First-principles data

Crystal  Case  Functional  Remark  Mean reaction energy, ΔE_rxn, per molecule [eV]  ΔE_rxn for re-adsorbing the most weakly bound molecule [eV]
amorphous HfO2 surface with an OH density of 6.7 nm⁻²  full inhibitor layer of 1-hexyne (bound by BuCCH + OH* → C6H9* + H2O), grafting density 5.0 molecules/nm², 1.19 nm² simulation cell  ωB97M-V//r²SCAN+rVV10  r2SCAN+rVV10 missed its lab check on layers' densities and losses; one patch of a glass that a learned potential made; the full layer is unfavourable at 200 °C and 100 Pa  0.65  0.84
bare Cu(111) surface  full inhibitor layer of p-toluidine (bound by toluidine → C7H8N* + ½ H2), grafting density 4.0 molecules/nm², 1.48 nm² simulation cell  rev-vdW-DF2//r²SCAN+rVV10  r2SCAN+rVV10 missed its lab check on layers' densities and losses  -0.25  -0.46
amorphous Si3N4 with 4.3 NH2 and 4.3 NH per nm²  full inhibitor layer of benzoic acid (bound by PhCOOH + NH2* → C7H5O2* + NH3), 1.16 nm² cell, 4.3 molecules per nm²  HSE06-D3(BJ)//r²SCAN+rVV10  r2SCAN+rVV10 missed its lab check on layers' densities and losses; one patch of a glass that a learned potential made; the slab has a lower form  -0.79  -0.57
clean (100) surface of TiN  full inhibitor layer of 1,2,4-triazole (bound by triazole → C2H2N3* + ½ H2), grafting density 5.6 molecules/nm², 1.78 nm² simulation cell  rev-vdW-DF2//r²SCAN+rVV10  r2SCAN+rVV10 missed its lab check on layers' densities and losses  -1.62  -1.24